Computed values

formula & space group & case & theory & remark & result \\
\hline
IrPS & P2$_{1}$3, No. 198 & - & r2SCAN+rVV10 & - & weighted surface energy γ̄ (Wulff shape) 2.13 J/m2; Wulff area ratio A$_{hkl}$/A$_{total}$ for the dominant form 58 %; flatness of the equilibrium crystal habit 1; elongation of the equilibrium crystal shape 1; formation energy ΔE$_{f}$ for a 5 nm crystallite -0.620 eV atom⁻¹ \\
Th$_{2}$O$_{3}$Te & P4/nmm, No. 129 & - & r2SCAN+rVV10 & - & weighted surface energy γ̄ (Wulff shape) 0.48 J/m2; Wulff area ratio A$_{hkl}$/A$_{total}$ for the dominant form 75 %; flatness of the equilibrium crystal habit 5.89; elongation of the equilibrium crystal shape 1; equilibrium morphology sphericity 0.58; formation energy ΔE$_{f}$ for a 5 nm crystallite -3.466 eV atom⁻¹ \\
AuIn$_{3}$As$_{2}$Te$_{2}$ & P$\bar{4}$m2, No. 115 & face: (0 0 1) & r2SCAN+rVV10 & - & weighted surface energy γ̄ (Wulff shape) 0.28 J/m2; Wulff area ratio A$_{hkl}$/A$_{total}$ for the dominant form 62 %; flatness of the equilibrium crystal habit 3.64; elongation of the equilibrium crystal shape 1; equilibrium morphology sphericity 0.69; formation energy ΔE$_{f}$ for a 5 nm crystallite -0.200 eV atom⁻¹ \\
Cs$_{2}$LiY$_{3}$Se$_{6}$ & P321, No. 150 & - & r2SCAN+rVV10 & - & weighted surface energy γ̄ (Wulff shape) 0.39 J/m2; Wulff area ratio A$_{hkl}$/A$_{total}$ for the dominant form 51 %; flatness of the equilibrium crystal habit 2.1; elongation of the equilibrium crystal shape 1; equilibrium morphology sphericity 0.81; formation energy ΔE$_{f}$ for a 5 nm crystallite -1.867 eV atom⁻¹ \\
NaAl$_{3}$As$_{2}$Te$_{2}$ & P$\bar{4}$m2, No. 115 & face: (0 0 1) & r2SCAN+rVV10 & with most of the surface rearranged & weighted surface energy γ̄ (Wulff shape) 0.46 J/m2; Wulff area ratio A$_{hkl}$/A$_{total}$ for the dominant form 54 %; flatness of the equilibrium crystal habit 2.79; elongation of the equilibrium crystal shape 1; equilibrium morphology sphericity 0.79; formation energy ΔE$_{f}$ for a 5 nm crystallite -0.540 eV atom⁻¹ \\
Li17MnN6 & Pmmm & - & r2SCAN & - & weighted surface energy γ̄ (Wulff shape) 0.67 J/m2; Wulff area ratio A$_{hkl}$/A$_{total}$ for the dominant form 48 %; flatness of the equilibrium crystal habit 1.01; elongation of the equilibrium crystal shape 2.07; equilibrium morphology sphericity 0.86; formation energy ΔE$_{f}$ for a 5 nm crystallite -0.378 eV atom⁻¹ \\
Th$_{3}$Te & Pbcm, No. 57 & - & r2SCAN & - & weighted surface energy γ̄ (Wulff shape) 0.46 J/m2; Wulff area ratio A$_{hkl}$/A$_{total}$ for the dominant form 67 %; flatness of the equilibrium crystal habit 3.6; elongation of the equilibrium crystal shape 1.06; equilibrium morphology sphericity 0.67; formation energy ΔE$_{f}$ for a 5 nm crystallite -0.348 eV atom⁻¹ \\
LiAl7O2N6 & P2/m & - & r2SCAN & - & weighted surface energy γ̄ (Wulff shape) 1.16 J/m2; Wulff area ratio A$_{hkl}$/A$_{total}$ for the dominant form 66 %; flatness of the equilibrium crystal habit 4.09; elongation of the equilibrium crystal shape 1.08; equilibrium morphology sphericity 0.65; formation energy ΔE$_{f}$ for a 5 nm crystallite -1.810 eV atom⁻¹ \\
Y$_{7}$Ir$_{6}$ & I4/mmm, No. 139 & - & r2SCAN & - & weighted surface energy γ̄ (Wulff shape) 1.22 J/m2; Wulff area ratio A$_{hkl}$/A$_{total}$ for the dominant form 40 %; flatness of the equilibrium crystal habit 1.61; elongation of the equilibrium crystal shape 1; equilibrium morphology sphericity 0.88; formation energy ΔE$_{f}$ for a 5 nm crystallite -0.600 eV atom⁻¹ \\
CsSn$_{7}$Se$_{8}$S$_{6}$ & P$\bar{3}$, No. 147 & - & r2SCAN+rVV10 & - & weighted surface energy γ̄ (Wulff shape) 0.18 J/m2; Wulff area ratio A$_{hkl}$/A$_{total}$ for the dominant form 56 %; flatness of the equilibrium crystal habit 3.45; elongation of the equilibrium crystal shape 1; formation energy ΔE$_{f}$ for a 5 nm crystallite -0.463 eV atom⁻¹ \\
YZrAs$_{2}$ & R$\bar{3}$m, No. 166 & - & r2SCAN & - & weighted surface energy γ̄ (Wulff shape) 0.73 J/m2; Wulff area ratio A$_{hkl}$/A$_{total}$ for the dominant form 100 %; flatness of the equilibrium crystal habit 1; elongation of the equilibrium crystal shape 1.01; equilibrium morphology sphericity 0.81; formation energy ΔE$_{f}$ for a 5 nm crystallite -1.396 eV atom⁻¹ \\
Hf4Ta2InPbB8 & P3m1 & - & r2SCAN & - & weighted surface energy γ̄ (Wulff shape) 0.87 J/m2; Wulff area ratio A$_{hkl}$/A$_{total}$ for the dominant form 76 %; flatness of the equilibrium crystal habit 5.86; elongation of the equilibrium crystal shape 1; equilibrium morphology sphericity 0.56; formation energy ΔE$_{f}$ for a 5 nm crystallite -0.621 eV atom⁻¹ \\
CsY3Ru8Ge4Si2As2 & P4/mmm & - & r2SCAN & - & weighted surface energy γ̄ (Wulff shape) 0.73 J/m2; Wulff area ratio A$_{hkl}$/A$_{total}$ for the dominant form 71 %; flatness of the equilibrium crystal habit 5.06; elongation of the equilibrium crystal shape 1; equilibrium morphology sphericity 0.62; formation energy ΔE$_{f}$ for a 5 nm crystallite -0.553 eV atom⁻¹ \\
LiBaCuSnS$_{4}$ & I$\bar{4}$, No. 82 & face: (0 0 1) & r2SCAN+rVV10 & with most of the surface rearranged & weighted surface energy γ̄ (Wulff shape) 0.57 J/m2; Wulff area ratio A$_{hkl}$/A$_{total}$ for the dominant form 30 %; flatness of the equilibrium crystal habit 1; elongation of the equilibrium crystal shape 1.13; equilibrium morphology sphericity 0.94; formation energy ΔE$_{f}$ for a 5 nm crystallite -1.083 eV atom⁻¹ \\
NaTa3N4 & P-3m1 & - & r2SCAN+rVV10 & - & weighted surface energy γ̄ (Wulff shape) 1.59 J/m2; Wulff area ratio A$_{hkl}$/A$_{total}$ for the dominant form 22 %; flatness of the equilibrium crystal habit 1.21; elongation of the equilibrium crystal shape 1; equilibrium morphology sphericity 0.91; formation energy ΔE$_{f}$ for a 5 nm crystallite -0.980 eV atom⁻¹ \\
BaNbTcO7 & R-3 & - & r2SCAN & - & weighted surface energy γ̄ (Wulff shape) 0.27 J/m2; Wulff area ratio A$_{hkl}$/A$_{total}$ for the dominant form 51 %; flatness of the equilibrium crystal habit 1.84; elongation of the equilibrium crystal shape 1; equilibrium morphology sphericity 0.83; formation energy ΔE$_{f}$ for a 5 nm crystallite -2.421 eV atom⁻¹ \\
beta-InGaO$_{3}$ & - & - & r2SCAN & - & weighted surface energy γ̄ (Wulff shape) 0.95 J/m2; Wulff area ratio A$_{hkl}$/A$_{total}$ for the dominant form 47 %; flatness of the equilibrium crystal habit 1.92; elongation of the equilibrium crystal shape 1.25; equilibrium morphology sphericity 0.81; formation energy ΔE$_{f}$ for a 5 nm crystallite -1.862 eV atom⁻¹ \\
GeWO$_{4}$ & P2$_{1}$/c, No. 14 & - & r2SCAN & - & weighted surface energy γ̄ (Wulff shape) 0.26 J/m2; Wulff area ratio A$_{hkl}$/A$_{total}$ for the dominant form 35 %; formation energy ΔE$_{f}$ for a 5 nm crystallite -1.879 eV atom⁻¹ \\
inverse perovskite La$_{3}$SnN & - & - & PBEsol & - & weighted surface energy γ̄ (Wulff shape) 0.98 J/m2; Wulff area ratio A$_{hkl}$/A$_{total}$ for the dominant form 42 %; flatness of the equilibrium crystal habit 1; elongation of the equilibrium crystal shape 1; equilibrium morphology sphericity 0.96; formation energy ΔE$_{f}$ for a 5 nm crystallite -0.865 eV atom⁻¹ \\
SrPtO$_{3}$ & Pbca, No. 61 & face: (2 0 3) & r2SCAN & - & weighted surface energy γ̄ (Wulff shape) 0.78 J/m2; Wulff area ratio A$_{hkl}$/A$_{total}$ for the dominant form 48 %; flatness of the equilibrium crystal habit 1.11; elongation of the equilibrium crystal shape 3.23; equilibrium morphology sphericity 0.78; formation energy ΔE$_{f}$ for a 5 nm crystallite -1.604 eV atom⁻¹ \\
PdPtSi & I$\bar{4}$m2, No. 119 & - & r2SCAN & - & weighted surface energy γ̄ (Wulff shape) 1.32 J/m2; flatness of the equilibrium crystal habit 1.01; elongation of the equilibrium crystal shape 1; equilibrium morphology sphericity 0.93; formation energy ΔE$_{f}$ for a 5 nm crystallite -0.556 eV atom⁻¹ \\
Cs2Li2Ge4Ta2O15 & R32 & - & r2SCAN & - & weighted surface energy γ̄ (Wulff shape) 0.25 J/m2; Wulff area ratio A$_{hkl}$/A$_{total}$ for the dominant form 73 %; flatness of the equilibrium crystal habit 5.03; elongation of the equilibrium crystal shape 1; formation energy ΔE$_{f}$ for a 5 nm crystallite -2.217 eV atom⁻¹ \\
Zr$_{4}$TlB$_{7}$ & P$\bar{6}$m2, No. 187 & - & r2SCAN & - & weighted surface energy γ̄ (Wulff shape) 0.92 J/m2; Wulff area ratio A$_{hkl}$/A$_{total}$ for the dominant form 77 %; elongation of the equilibrium crystal shape 1 \\
Ba$_{7}$Ag$_{8}$C$_{32}$ & Pmmm, No. 47 & - & r2SCAN+rVV10 & - & weighted surface energy γ̄ (Wulff shape) 0.76 J/m2; Wulff area ratio A$_{hkl}$/A$_{total}$ for the dominant form 69 %; flatness of the equilibrium crystal habit 4.81; elongation of the equilibrium crystal shape 1.12; equilibrium morphology sphericity 0.62; formation energy ΔE$_{f}$ for a 5 nm crystallite 0.030 eV atom⁻¹ \\